First-principles data

Calculations on the reaction Ru(chd)(CO)3 → Ru(chd)(CO)2* + CO (Ru(chd)(CO)3 = tricarbonyl(1,3-cyclohexadiene)ruthenium) on amorphous SiO2 surface with an OH density of 4.1 nm⁻² (1.45 nm² cell) with r2SCAN+rVV10 (remark: one patch of a glass that a learned potential made; the slab has a lower form) yield a Ru-O distance at the transition state (a bond that the reaction forms) of 2.70 Å, a Ru-C distance at the transition state (a bond that the reaction breaks) of 3.04 Å, a lower bound on the transition state's imaginary frequency of 57 cm-1 and a zero-point correction to the transition-state energy (relative to the separated reactants) of -0.04 eV.